Calculated properties

amorphous In-Ga-Zn oxide (In:Ga:Zn = 5:1:3), O atom (bonded to 2 In and 2 Zn; 3.56 Å from the defect) at an O vacancy holding two H (charge +2; as one H on metal and a hydroxyl; the missing O was bonded to 2 In and 1 Zn; nearest metals In at 2.0 Å, In at 2.1 Å, Zn at 2.3 Å, In at 3.2 Å and Zn at 3.3 Å) by HSE06 on r2SCAN geometries (remark: such values missed their lab check; a learned potential made the glass) => electric quadrupole coupling constant C_Q of the O-17 nucleus -2.44 MHz
amorphous Al$_2$O$_3$ bearing 7.2 OH per nm², with adsorbed SF$_6$, undissociated, 0.90 molecules/nm² by r2SCAN+rVV10 (remark: not checked against measurements; one small patch, and a learned potential made the glass; the surface is metastable, as it has a lower form; a bond of the surface opens) => adsorption energy E$_{ads}$ (negative = exothermic) -0.42 eV
a-SiO$_2$ surface at a coverage of 4.1 OH/nm², band of the O-H stretch of OH bonded to Si (2 modes per cell), 1.5 nm² per periodic cell by HSE06-D3(BJ) (remark: such values missed their lab check in r2SCAN+rVV10; one small patch, and a learned potential made the glass) => intensity-weighted mean harmonic frequency 3901 1/cm
bare tungsten(110), HfCl4 adsorbed on a full inhibitor layer of acetic acid (bound by AcOH → C2H3O2* + ½ H2; 7.4 per nm²), 1.48 nm² surface unit cell, gas-phase pressure of 10 Pa by transition-state theory on r2SCAN+rVV10 (remark: not checked against measurements; with estimated vibrations) => base-10 logarithm of the equilibrium fractional coverage of the intact adsorbate at 250 °C, without reactions -4.9
amorphous SiOCN network in which 11% of the atoms are hydrogen (simulation cell Si$_{40}$O$_{40}$N$_{18}$C$_{10}$H$_{14}$), reaction Si-O + HF → Si-F + H-O of one molecule with one Si-O bond, arithmetic mean across 3 typical bonds by r2SCAN+rVV10 (remark: this method missed its lab check on reaction energies; the glass is a bond-switching model; at some sites the attacked bond doesn't fully break) => ΔE$_r$ with respect to the isolated gas molecule and the empty glass host (exothermic if < 0) 0.44 eV
bare, unpassivated (001) surface of the C54 polymorph of TiSi$_2$, C atom (bonded to 2 H, C and S) of intact adsorbed EtSH, surface coverage 0.64 nm⁻² by r2SCAN on r2SCAN+rVV10 geometries (remark: the thin slab distorts; the surface is metastable, as it has a lower form) => Bader charge on C in the ground state -0.09 e, final-state Bader charge of C, including the core-hole charge -1.07 e, increase in the adsorbate's Bader electron population with the core hole (an overestimate of the charge transfer) 0.63
clean (010)-oriented NiSi surface (Pnma convention, b shorter than a and c), surface Si atom (bonded to 4 Ni and Si, and to O of the adsorbate; 0.2 Å above the adsorbate-free surface's top heavy atom; one of 2 alike) beside reacted H2O2 (split into 2 × OH (on Si)), surface coverage 0.89 nm⁻² by PBEsol ΔSCF on r2SCAN+rVV10 geometries (remark: its lab check passed, but had no case like this; the thin slab distorts; the surface is metastable, as it has a lower form; other products may be lower) => silicon 2p3/2 electron binding energy below the Fermi level after calibration against a single experimental peak 99.93 eV, Si 2p3/2 CLS relative to the substrate component 0.17 eV
bare Mo(110), one impact of a neutral 25 eV Ar atom, incident along the normal, aimed at a point 0.1 Å from the middle of the widest gap between the top atoms, on a line that passes 1.56 Å from Mo at the top and 1.72 Å from Mo at the top, slab at 0 K, at the moment of the greatest force on the projectile by r2SCAN+rVV10 on r2SCAN geometries (remark: not checked against measurements; one trajectory, not a mean) => system potential energy measured from that of the unperturbed target and the free projectile 13.62 eV
gas-phase reaction W(NMe2)6 + NH3 → W(NH2)(NMe2)5 + HNMe2 by transition-state theory on ωB97M-V//PBE0-D3(BJ) (remark: not checked against measurements; the barrier from the reactants' complex may be much higher) => decadic logarithm of the rate per molecule (s⁻¹) at T = 200 °C with 100 Pa of the co-reactant -26.3, decadic logarithm of the rate per molecule (s⁻¹) at T = 300 °C with 100 Pa of the co-reactant -21.5, decadic logarithm of the rate per molecule (s⁻¹) at T = 400 °C with 100 Pa of the co-reactant -18.0
gas-phase dissociation PCl2(NEtMe) → PCl(NEtMe) + Cl by CCSD(T)//ωB97X-D3(BJ) (remark: not checked against measurements) => bond dissociation energy D_0 3.48 eV
gas-phase reaction InF3(OH2) → InF3 + H2O by a collision-limit estimate on ωB97M(2)//PBE0-D3(BJ) (remark: not checked against measurements) => upper-bound log10 k(p→∞) at 200 °C, with k in s⁻¹ 5.8, upper-bound log10 k(p→∞) at 300 °C, with k in s⁻¹ 7.6, upper-bound log10 k(p→∞) at 400 °C, with k in s⁻¹ 8.9
Al8Mo3 in C2/m, interstitial Al, cell with β = 101° by PBEsol + transition-state theory with r2SCAN vibrations (remark: the same calculation in r2SCAN missed its lab check on diffusion in compounds; the barrier is too low for transition-state theory) => log₁₀ of the defect's own diffusivity parallel to b (cm²/s, not multiplied by defect concentration) at 300 °C -3.4